beta-Si3N4 (space group P63/m), Re on Si's site, net spin 1 μB at charge -4 and 2 μB at charge -5, in a metastable form at charge -4 by r2SCAN (remark: one charge is never the lowest (negative U); a lower electronic state was found; an unsure charge correction; such barriers missed their lab check, and real ones can be far lower) → Eb,n (classical, CC diagram, q = -4 before capture) 0.09 eV, Marcus barrier for conduction-band electron capture by the -4 charge state 0.11 eV
monoclinic hafnium dioxide, Au interstitial (Au_i), net spin 0 μB at charge +3 and 1 μB at charge +2 by DD-r2SCAN (remark: one charge is never the lowest (negative U); the host also self-traps holes; such barriers missed their lab check, and real ones can be far lower) → hole capture barrier Eb (classical, CCD, initial charge state q = +2) 0.35 eV, Marcus barrier height for hole trapping at the defect with charge +2 0.24 eV
α-quartz silicon dioxide, substitutional Sb on the Si site (Sb_Si), net spin 0 μB at charge +1 and 1 μB at charge 0 by HISS (remark: one vibration describes it poorly; such barriers missed their lab check, and real ones can be far lower) → hole capture barrier Eb (classical, CCD, initial charge state q = 0) 0.97 eV, Marcus barrier height for hole trapping at the defect with charge 0 0.67 eV
Si (elemental silicon), Mn substitutional (Mn_Si), net spin 4 μB at charge -1 and 5 μB at charge -2 by HSE06 (remark: from an extrapolated curve; such barriers missed their lab check, and real ones can be far lower) → hole capture barrier Eb (classical, CCD, initial charge state q = -2) 1.95 eV
m-zirconium oxide, substitutional S on the O site (S_O), on the O site with 3 Zr neighbours at a mean 2.09 Å, net spin 1 μB at charge +1 and 0 μB at charge 0 by HISS (remark: it has rearranged away from the named sites; one charge is never the lowest (negative U); from an extrapolated curve; such barriers missed their lab check, and real ones can be far lower) → Eb,n (classical, CC diagram, q = +1 before capture) 0.90 eV
wurtzite GaN (space group P63mc), In on Ga's site next to a vacancy of N, net spin 0 μB at charge +1 and 1 μB at charge 0 by DD-r2SCAN (remark: the carrier changes its orbital on the way; from an extrapolated curve; such barriers missed their lab check, and real ones can be far lower) → Eb,n (classical, CC diagram, q = +1 before capture) 0.02 eV
4H-SiC (space group P63mc), interstitial Si, net spin 1 μB at charge +1 and 0 μB at charge 0 by HSE06 (remark: a lower state was found; one charge is never the lowest (negative U); from an extrapolated curve; such barriers missed their lab check, and real ones can be far lower) → hole capture barrier Eb (classical, CCD, initial charge state q = 0) 1.39 eV
β-Ga2O3 (space group C2/m), substitutional Tc on the Ga site, 6-coordinate Ga site, mean Ga–O bond length 2.00 Å, spin-only moments 1 μB (charge +3) and 2 μB (charge +2), charge +3 in a higher-lying local minimum by r2SCAN (remark: one charge would lose its carrier to a band; the host also self-traps holes; such barriers missed their lab check, and real ones can be far lower) → hole capture barrier Eb (classical, CCD, initial charge state q = +2) 0.35 eV